{"compound": "rhombohedral Ba4N2FCl", "space_group": "R-3m, No. 166", "method": "PET-MAD-S 1.6 (machine-learned potential)", "formation energy [eV/atom]": -1.82}
{"compound": "tetragonal In2AlPSb2", "space_group": "I-4m2, No. 119", "method": "PET-OMAD-S (machine-learned potential)", "formation energy [eV/atom]": -0.11}
{"compound": "InB3P3As", "space_group": "P3m1", "method": "r²SCAN+rVV10", "remark": "doubtful: it includes the strain energy of another functional's geometry", "formation energy [eV/atom]": -0.07}
{"compound": "Na2ZnSnCl6", "space_group": "R3", "method": "r²SCAN", "hole mass (harmonic mean over directions) [m_e]": 1.543}
{"compound": "monoclinic Cs2AcLaSe3S", "space_group": "Pm, No. 6", "method": "r²SCAN", "hole mass (harmonic mean over directions) [m_e]": 0.722, "highest zone-centre vibration of the computed cell [cm⁻¹]": 198.4, "energy of mixing from Cs2AcLaS4 and Cs2AcLaSe4 in the P2/m structure [meV/atom]": 5.366}
{"compound": "orthorhombic CaMgH2N2", "space_group": "Pnnm, No. 58", "method": "r²SCAN", "formation energy [eV/atom]": -0.72}
{"compound": "TaGa", "space_group": "Cmcm", "method": "r²SCAN", "volume [Å³/atom]": 16.2}
{"compound": "Ba2MnO2Cl2", "space_group": "I4/mmm", "method": "r²SCAN+rVV10", "remark": "not the ground state", "volume [Å³/atom]": 20.5}
{"compound": "cubic TiRuCoGa", "space_group": "F-43m, No. 216", "method": "HSEsol", "volume [Å³/atom]": 12.6}
{"compound": "Pb2GeSi5", "space_group": "P3m1", "system": "on the lattice of Sn2GeSi5", "method": "LDA", "calculated band gap [eV]": 0.00}
{"compound": "monoclinic Hf2CrMn2Fe", "space_group": "C2/m, No. 12", "method": "PBEsol", "longitudinal speed of sound in a polycrystal [km/s]": 5.047, "transverse speed of sound in a polycrystal [km/s]": 2.554, "elastic Debye temperature [K]": 355.7}
{"compound": "tetragonal Ni8B3C", "space_group": "P422, No. 89", "method": "SevenNet-l3i5 (machine-learned potential)", "remark": "without LO-TO splitting", "highest zone-center phonon [cm-1]": 538}
{"compound": "YInN2", "space_group": "Pmn21", "method": "r²SCAN", "electron effective mass [m_e]": 0.27}
{"compound": "tetragonal CoNiHg2", "space_group": "P4/mmm, No. 123", "method": "HISS", "remark": "not the ground state; without LO-TO splitting", "highest zone-center phonon [cm-1]": 176}
{"compound": "monoclinic KLiPdO2", "space_group": "C2/m, No. 12", "method": "HSE06", "formation energy [eV/atom]": -1.16}
{"compound": "orthorhombic Cu2GeTe3", "space_group": "Imm2, No. 44", "system": "-1.5% axial strain in the [001] direction", "method": "r²SCAN", "longest distance from Ge to its first shell of neighbours [Å]": 2.708, "mean transverse strain [%]": 0.572}
{"compound": "orthorhombic TiSiO4", "space_group": "Cmmm, No. 65", "system": "+3% [010]/[001] shear strain", "method": "r²SCAN", "calculated band gap [eV]": 1.48}
{"compound": "NaLa2TaO6", "space_group": "P21/c", "system": "+3% uniaxial strain along [100]", "method": "HISS", "calculated smallest direct gap [eV]": 6.644}
{"compound": "orthorhombic Hf2MoN3", "space_group": "Immm, No. 71", "method": "SG4", "formation energy [eV/atom]": -1.39}
{"compound": "cubic Ru3PdAl4", "space_group": "Im-3m, No. 229", "method": "WC", "remark": "doubtful: it includes the strain energy of another functional's geometry", "energy of mixing from PdAl and RuAl in the Pm-3m structure [meV/atom]": -53.11}
{"compound": "CdZn2S2Se", "space_group": "R3m", "method": "r²SCAN", "remark": "without LO-TO splitting", "highest zone-center phonon [cm-1]": 323}
{"compound": "Ba2CdSe2F2", "space_group": "P-4m2", "method": "PBEsol", "elastic constant C13 [GPa]": 38.26, "elastic constant C33 [GPa]": 60.92, "elastic constant C44 [GPa]": 31.31, "Poisson's ratio (Hill average)": 0.286, "longitudinal speed of sound in a polycrystal [km/s]": 3.806, "transverse speed of sound in a polycrystal [km/s]": 2.084}
{"compound": "rhombohedral ordered SrSe0.5Te0.5", "space_group": "R3m, No. 160", "method": "r²SCAN", "volume [Å³/atom]": 34.5}
{"compound": "inverse Heusler Co2NiGa", "method": "PET-OMat-S (machine-learned potential)", "remark": "doubtful: the cell is unstable against strain in DFT", "elastic constant C11 [GPa]": 152.5, "elastic constant C12 [GPa]": 184.0, "elastic constant C44 [GPa]": 109.3}